{"compound": "m-hafnium oxide", "system": "F_i-Nb_Hf associate, charge -2, spin 1, about C1 symmetry, nucleus: Hf with 7 O at 2.01 to 2.27 Å, 3.37 Å from the atom with the most spin", "method": "DD-PBE0 on HSE06 geometries", "remark": "hardly checked against measurements for such a metal; the isotropic part lacks core polarization", "isotropic component of the ¹⁷⁷Hf hyperfine tensor [MHz]": 6.92, "dipolar ¹⁷⁷Hf hyperfine coupling constant T (A∥ = a_iso + 2T) [MHz]": -0.16}